Computed values

Formula  System  Method  Remark  Result
Cl substituting for Ru at the metastable form of the coincidence interface of RuAl(110) with O-terminated α-quartz SiO2(0001)  most stable site, one solute atom per 1.26 nm², matched at 10:6 surface cells, rotated by 0°, SiO2 strained by 1.1% and -1%  DFT (r2SCAN)  an idealized interface, with no sites tried inside the SiO2; the partner has distorted; the clean interface may be only metastable; a lower, rearranged form isn't counted; the host has moments that may be an artifact; the interface was relaxed in a higher electronic state  shortest Cl-Ru distance from the solute 2.38 Å; shortest Cl-Al distance from the solute 2.83 Å; shortest Cl-O distance from the solute 2.90 Å; shortest Cl-Si distance from the solute 3.23 Å; Bader charge on the Cl solute atom -0.54 e; site volume of the Cl solute from Voronoi tessellation 19.8 Å³
Cl replacing Sc at the coincidence interface between Al3Sc(111) and Ru(0001)  most stable site, one solute atom per 0.87 nm², matched at 3:13 surface cells, rotated by 16.1°, Ru strained by 2.7% and 2.7%  DFT (r2SCAN)  an idealized interface, with no sites tried inside the Ru  shortest Cl-Ru distance from the solute 2.30 Å; shortest Cl-Al distance from the solute 2.82 Å; Bader charge on the Cl solute atom -0.89 e; site volume of the Cl solute from Voronoi tessellation 16.4 Å³
Cl substituting for Al at the Σ5 (210)[001] symmetric tilt grain boundary in CsCl-type RuAl  most stable site, one solute atom per 1.19 nm²  DFT (r2SCAN)  -  shortest Cl-Ru distance from the solute 2.29 Å; shortest Cl-Al distance from the solute 2.76 Å; Bader charge on the Cl solute atom -0.62 e; site volume of the Cl solute from Voronoi tessellation 14.2 Å³